DFT results

We ran GGA-PBEsol on Fe₆MnGe (iron manganese germanide) [P4/mmm, tetragonal] and found that its calculated density is 8.655 g cm⁻³, its mean NN distance is 2.421 angstrom, its a-axis length is 3.948 angstrom, its cell length c is 5.696 angstrom and its average nearest-neighbor distance at the 8-coordinate Mn site is 2.408 angstrom.
We ran MACE-MPA-0 (machine-learned potential) on CaPtSe₃ (calcium platinum selenide) [P6₃/mmc, hexagonal] (remark: doubtful: it relaxed to a cell whose proportions differ from the given one's by over 8%) and found that its lowest zone-centre optic mode frequency (negative when imaginary) is -59.13 1/cm.